DFT results

compound & space group & theory & result \\
\hline
MnIr8 & I4/mmm & r²SCAN & D_calc 20.87 g/cm3; average nearest-neighbor distance ⟨d_NN⟩ 2.700 Å; a-axis length 8.134 Å; length of lattice vector c 3.831 Å; avg. NN distance at the Ir site (12 neighbors) 2.711 Å \\
Lu3Cu2AgO6 & C2/m & GGA-PBEsol & direction-averaged optical dielectric constant 5.305; n_avg (long-wavelength limit, mean over directions) 2.303 \\